First-principles data

Rb<sub>3</sub>K<sub>2</sub>ReO<sub>6</sub> (space group C2/m, no. 12) / r²SCAN shifted to the HSE06 gap / static index of refraction (electronic only): 1.92 / clamped-ion dielectric permittivity ε(∞): 3.71 / refractive index n (λ = 589 nm): 2.00 / birefringence in the long-wavelength limit: 0.030 / Δn at 589 nm: 0.039 / Abbe number V<sub>d</sub>: 16
Pd<sub>8</sub>Zn<sub>2</sub>In (space group Immm, no. 71) / r²SCAN / In quadrupolar coupling constant C<sub>Q</sub> (absolute value): 40.8 MHz / maximum indium nuclear quadrupole resonance (NQR) frequency: 6.70 MHz
CrMnCoSi (space group F-43m, no. 216) / r²SCAN / Cr-3d N(E<sub>F</sub>) per eV per Cr atom: 0.56 / Mn-3d N(E<sub>F</sub>) per eV per Mn atom: 0.39 / Co-3d N(E<sub>F</sub>) per eV per Co atom: 0.061 / Si-3p N(E<sub>F</sub>) per eV per Si atom: 0.072
Ti<sub>2</sub>NbV (space group F-43m, no. 216) / r²SCAN / magnetic Curie temperature: 1130 K / mean-field estimate of the ordering temperature: 1500 K / spin wave (SW) bandwidth W<sub>SW</sub>: 326 meV
CaSc<sub>2</sub>MgAu<sub>4</sub> (space group R-3m, no. 166) / r²SCAN / Sc quadrupolar coupling constant C<sub>Q</sub> (absolute value): 11.9 MHz / maximum scandium nuclear quadrupole resonance (NQR) frequency: 2.55 MHz / electric field gradient V<sub>zz</sub> at Mg: -0.14 ×10²¹ V/m² / η<sub>Q</sub>(Mg): 0.00 / Mg quadrupolar coupling constant C<sub>Q</sub> (absolute value): 0.683 MHz / maximum magnesium nuclear quadrupole resonance (NQR) frequency: 0.205 MHz
BiOF (space group Pbcm) / r²SCAN / Bi 6s electron count per atom (filled states): 1.8 / bismuth 6s band centre (filled states only, valence band top at zero): -7.79 eV / Bi 6p electron count per atom (filled states): 1.2 / bismuth 6p band centre (filled states only, valence band top at zero): -3.39 eV / O 2p electron count per atom (filled states): 5.0 / oxygen 2p band centre (filled states only, valence band top at zero): -2.41 eV
C<sub>13</sub>H<sub>20</sub>O<sub>2</sub> (space group Cc, no. 9) / r²SCAN+rVV10 / average Bader volume of C: 8.2 Å3 / average Bader volume of H: 6.8 Å3 / average Bader volume of O: 15.3 Å3
Y3RhIn3Ge2 (space group P-62m) / r²SCAN / enthalpy of formation: -0.84 eV atom⁻¹
Rh<sub>4</sub>Si<sub>3</sub>Sb (space group Pm, no. 6) / r²SCAN / optical absorption per unit volume of a small spherical particle in water between 400 and 700 nm: 9.2 μm²/μm³ / optical absorption per unit volume of a small spherical particle in water between 700 and 1350 nm: 4.2 μm²/μm³
KRh(SeO<sub>4</sub>)<sub>2</sub> (space group R-3, no. 148) / HSE06 / theoretical bandgap energy: 3.88 eV
LaMnIrSi<sub>2</sub> (space group I-4m2, no. 119) / r²SCAN / second-order elastic constant C<sub>11</sub>: 233 GPa / second-order elastic constant C<sub>12</sub>: 79.3 GPa / second-order elastic constant C<sub>13</sub>: 84.0 GPa / second-order elastic constant C<sub>33</sub>: 200 GPa / second-order elastic constant C<sub>44</sub>: 101 GPa / second-order elastic constant C<sub>66</sub>: 84.7 GPa
PbLa<sub>2</sub>Br<sub>2</sub> (space group P-3m1, no. 164) / HSE06 / theoretical bandgap energy: 0.48 eV
Pm3AuO6 (space group P-1) / r²SCAN / shortest Au–O bond length: 2.00 Å / shortest Pm–O bond length: 2.28 Å
Sr2ZnGa2 (space group C2/m) / r²SCAN / Zn 3d electron count per atom (filled states): 10 / occupied Zn 3d band center relative to the Fermi level: -7.31 eV / Ga 4s electron count per atom (filled states): 1.5 / occupied Ga 4s band center relative to the Fermi level: -6.02 eV / Ga 4p electron count per atom (filled states): 3.1 / occupied Ga 4p band center relative to the Fermi level: -1.69 eV
Ba<sub>4</sub>Zn<sub>3</sub>Ge<sub>5</sub> (space group P-6m2, no. 187) / r²SCAN / average Bader volume of Ba: 28.7 Å3 / average Bader volume of Zn: 21.7 Å3 / average Bader volume of Ge: 30.8 Å3
Sc<sub>2</sub>OsRh (space group Fm-3m, no. 225) / r²SCAN / volume per atom: 16.4 Å³/atom
Sc<sub>2</sub>NiP (space group Amm2, no. 38) / r²SCAN / K<sub>0</sub>: 118 GPa
VNi4P16 (space group C2/c) / r²SCAN / average Bader volume of V: 9.2 Å3 / average Bader volume of Ni: 10.5 Å3 / average Bader volume of P: 15.5 Å3
BaSrBiSbO<sub>6</sub> (space group F-43m, no. 216) / r²SCAN shifted to the HSE06 gap / static index of refraction (electronic only): 2.11 / clamped-ion dielectric permittivity ε(∞): 4.47 / refractive index n (λ = 589 nm): 2.19 / Abbe number V<sub>d</sub>: 19 / threshold energy for direct absorption of 1 per micrometer: 4.07 eV / theoretical absorption threshold measured from the band-gap energy: 1.33 eV
LaYZn2Ga2 intermetallic (space group P-3m1, No. 164) / r²SCAN / K<sub>0</sub>: 74 GPa
MnFe2Co3Sn6 (space group P2/m) / r²SCAN / average Bader volume of Mn: 12.2 Å3 / average Bader volume of Fe: 13.0 Å3 / average Bader volume of Co: 13.6 Å3 / average Bader volume of Sn: 22.9 Å3
TaFeIr<sub>2</sub> (space group P4/mmm, no. 123) / r²SCAN / theoretical band-gap energy (incl. SOC): 0.00 eV
ScPtGaGe (space group C2/m, no. 12) / r²SCAN / Sc 3d electron count per atom (filled states): 1.9 / occupied Sc 3d band center relative to the Fermi level: -2.62 eV / Pt 5d electron count per atom (filled states): 8.9 / occupied Pt 5d band center relative to the Fermi level: -4.52 eV / Ga 4s electron count per atom (filled states): 1.1 / occupied Ga 4s band center relative to the Fermi level: -7.55 eV
CaPt<sub>5</sub>Ga<sub>2</sub> (space group Immm, no. 71) / r²SCAN / Re ε<sub>r</sub> at 633 nm wavelength: 1.3 / ε<sub>2</sub> at 633 nm: 25
ErTmO2S (space group P3m1) / r²SCAN shifted to the HSE06 gap / static index of refraction (electronic only): 2.15 / clamped-ion dielectric permittivity ε(∞): 4.63 / refractive index n (λ = 589 nm): 2.21 / birefringence in the long-wavelength limit: 0.001 / Δn at 589 nm: 0.000 / Abbe number V<sub>d</sub>: 31
Mg<sub>3</sub>Ga<sub>4</sub>Ge<sub>2</sub> (space group P-62m, no. 189) / r²SCAN / CIELAB lightness: 86 / CIELAB a*: -2 / CIE b*: -2 / C*: 3
SbBO<sub>4</sub> (space group I4<sub>1</sub>/amd, no. 141) / r²SCAN / Pugh's ratio B/G: 1.75 / longitudinal elastic wave velocity (v<sub>l</sub>): 8.40 km/s / v<sub>t</sub>: 4.79 km/s / average speed of sound: 5.32 km/s / Debye temp.: 762 K / minimum phonon thermal conductivity: 2.3 W/m·K
ScZr<sub>3</sub>Ru<sub>4</sub> (space group Pmmm, no. 47) / r²SCAN / Re ε<sub>r</sub> at 633 nm wavelength: 3.6 / ε<sub>2</sub> at 633 nm: 23
Cs<sub>2</sub>TlMg<sub>2</sub>F<sub>7</sub> (space group I4/mmm, no. 139) / r²SCAN / electric field gradient V<sub>zz</sub> at Cs: 4.12 ×10²¹ V/m² / η<sub>Q</sub>(Cs): 0.00 / Cs quadrupolar coupling constant C<sub>Q</sub> (absolute value): 0.342 MHz / maximum cesium nuclear quadrupole resonance (NQR) frequency: 0.073 MHz / electric field gradient V<sub>zz</sub> at Tl: -0.45 ×10²¹ V/m² / η<sub>Q</sub>(Tl): 0.00
PbGaNbO5 (space group C2/c) / r²SCAN / enthalpy of formation: -2.27 eV atom⁻¹
Hf<sub>6</sub>AlSn<sub>2</sub> (space group P-62m, no. 189) / r²SCAN / Sn 5p electron count per atom (filled states): 3.1 / occupied Sn 5p band center relative to the Fermi level: -2.73 eV
YZrNi<sub>2</sub> (space group Amm2, no. 38) / r²SCAN / volume per atom: 18.1 Å³/atom